alpha-stannous oxide (P4/nmm, No. 129) by optB88-vdW (remark: doubtful: the pseudopotential, basis or grid may have caused an error; without LO-TO splitting) -> maximum zone-center phonon frequency (no LO-TO splitting) 545 cm-1
CsCl-type nickel monoaluminide by PET-MAD-S 1.6 (machine-learned potential) (remark: without LO-TO splitting) -> maximum zone-center phonon frequency (no LO-TO splitting) 303 cm-1